BiSeBr (bismuth selenobromide) (space group P21/m, No. 11), on the lattice of BiSeI; HSE06+D3; onset of strong absorption (10 per μm): 3.239 eV; reflectance at 589 nm: 21.79 %; refractive index at 589 nm: 2.751; extinction coefficient at 589 nm: 0.000; refractive index at 193 nm: 0.836; extinction coefficient at 193 nm: 2.345
NaPbSeF (space group P4/nmm); r2SCAN meta-GGA; mean electron mass: 0.36 electron masses